Computed values

crystal  case  method  remark  result
m-phase Hf₀.₅Zr₀.₅O₂ (P21/c) with a silicon content of 6.25% of all cations  lattice-matched to the polar phase's (111) plane under +2% biaxial strain, own minimum-energy orientation, cation disorder from a single Hf₁₅Zr₁₅Si₂O₆₄ SQS  r²SCAN+rVV10  -  average transverse effective charge Z*_T of Si 4.16 e; average transverse effective charge Z*_T of Hf 5.16 e; average transverse effective charge Z*_T of Zr 5.26 e; average transverse effective charge Z*_T of O -2.57 e
tetragonal (P42/nmc) HfO2 with Si on 6.25% of the cation sites  clamped to the polar phase's (001) plane at +1% biaxial strain, in its own lowest orientation, one quasi-random Hf30Si2O64 cell  r²SCAN+rVV10  the tetragonal cell is distorted, and is tetragonal only on average  average transverse effective charge Z*_T of Si 3.91 e; average transverse effective charge Z*_T of Hf 5.14 e; average transverse effective charge Z*_T of O -2.53 e